First-principles data

Task: estimate the HSE06 on r2SCAN geometries result for a Zn atom (bonded to 4 O; 3.26 Å from the defect) at an O vacancy (charge 0; the missing O was bonded to 4 Zn; nearest metals Zn at 1.6 Å, Zn at 1.7 Å, Zn at 1.7 Å, Zn at 2.0 Å and Zn at 3.1 Å) in amorphous Ga-Zn oxide (Ga:Zn = 1:5) (remark: such values missed their lab check; a learned potential made the glass).
Answer: ⁶⁷Zn NQCC (C_Q) 28.8 MHz

Q: What does r²SCAN give for a Zn atom (bonded to 4 O at 1.88 to 2.11 Å) in amorphous In-Ga-Zn-O (In:Ga:Zn = 2:1:3) (melt-quench model no. 4, without defects) (remark: such values missed their lab check; a learned potential made the glass)?
A: The ⁶⁷Zn NQCC (C_Q) is -27.9 MHz and the electric field gradient asymmetry parameter is 0.59.

Q: What does HSE06 on r2SCAN geometries give for a Zn atom (bonded to 4 O; 3.76 Å from the defect) at an O vacancy holding two H (charge +2; as one H on metal and a hydroxyl; the missing O was bonded to 4 In; nearest metals In at 2.1 Å, In at 2.3 Å, In at 2.3 Å, In at 2.7 Å and Zn at 3.7 Å) in amorphous In-Zn-O with In:Zn = 2:1 (remark: such values missed their lab check; a learned potential made the glass)?
A: The ⁶⁷Zn NQCC (C_Q) is 17.7 MHz.

Q: What does LAK on r2SCAN geometries give for a Zn atom (bonded to 4 O; 3.36 Å from the defect) at interstitial H (charge -1; as H on metal; nearest metals Zn at 1.8 Å, In at 2.0 Å, Zn at 2.6 Å, Ga at 2.8 Å and Ga at 2.9 Å) in amorphous In-Ga-Zn-O (In:Ga:Zn = 1:3:2) (remark: such values missed their lab check; a learned potential made the glass; usually not the lowest form at this charge)?
A: The ⁶⁷Zn NQCC (C_Q) is 52.0 MHz.